Simulation summary

Q: What does r2SCAN give for HfPdCu (100) (I4mm) (8.4 Å film)?
A: The work function is 4.08 eV.

Task: estimate the HSE06 result for Pd₂Bi (110) (Cmc2₁) (10.1 Å film).
Answer: work function 4.32 eV

Task: estimate the PBEsol result for YScRhPt (110) (P4mm) (9.4 Å film).
Answer: work function 3.68 eV

Q: What does HSE06 give for a sheet of Ti2MnTe6?
A: The work function is 5.15 eV.